Computed values

At the PBE level, the (111) surface of Ir3Hf (space group Pm-3m, cubic) (6.8 Å film) (remark: doubtful: it includes the strain energy of another functional's geometry) shows a surface energy of 2.44 J/m². At the r²SCAN level, the (100) surface of Lu4S5O (space group C2, monoclinic) (4.9 Å film) shows a surface energy of 0.74 J/m². At the r²SCAN level, the (101) surface of Zr2Fe (space group I4/mcm) (10.4 Å film) (remark: doubtful: it includes the strain energy of another functional's geometry) shows a surface energy of 1.92 J/m². According to PBE, the (010) surface of NbTaAsP (space group Imm2, orthorhombic) (6.8 Å film) (remark: doubtful: it includes the strain energy of another functional's geometry) has a surface energy of 2.41 J/m². According to LDA, the (11-20) surface of ilmenite-type magnesium metastannate (10.5 Å film) has a surface energy of 1.85 J/m². According to WC, the (100) surface of HgCd2Te3 (space group I-4m2, tetragonal) (7.1 Å film) (remark: doubtful: it includes the strain energy of another functional's geometry) has a surface energy of 0.24 J/m². According to MACE-MPA-0+D3(BJ) (machine-learned potential), the (11-20) surface of IGZO (space group R3m, rhombohedral) (6.6 Å film) has a surface energy of 1.27 J/m². At the PBEsol level, the (11-20) surface of germanium monosulfide (space group R3m, rhombohedral) (16.9 Å film) shows a surface energy of 0.35 J/m². According to PBEsol, the (110) surface of MoW2Si6 (space group Fmmm, orthorhombic) (7.8 Å film) has a surface energy of 2.80 J/m². According to WC, the (001) surface of yttrium niobate (space group P2/c, monoclinic) (5.3 Å film) (remark: doubtful: it includes the strain energy of another functional's geometry) has a surface energy of 0.93 J/m². According to PET-OMat-S (machine-learned potential), the (110) surface of PbAg (space group Pm-3m, cubic) (15.5 Å film) has a surface energy of 0.30 J/m². According to PBEsol, the (11-20) surface of InBP2 (space group R3m) (3.7 Å film) (remark: doubtful: it includes the strain energy of another functional's geometry) has a surface energy of 0.26 J/m². According to PBE+D3, the (11-20) surface of SrFCl (space group P63/mmc) (6.2 Å film) (remark: doubtful: it includes the strain energy of another functional's geometry) has a surface energy of 0.80 J/m². Experimentally, TiO2 (rutile, P42/mnm) has a mean surface energy of 2.2 J/m² (calorimetry). According to PBEsol+U, the (110) surface of rutile (titania) (13.0 Å film) (remark: doubtful: it includes the strain energy of another functional's geometry) has a surface energy of 0.86 J/m². At the PBE level, the (110) surface of KNaGeF6 (space group F-43m) (8.8 Å film) shows a surface energy of 0.29 J/m². According to PBE, the (11-20) surface of NbSiC2 (space group P3m1, trigonal) (9.7 Å film) has a surface energy of 1.70 J/m².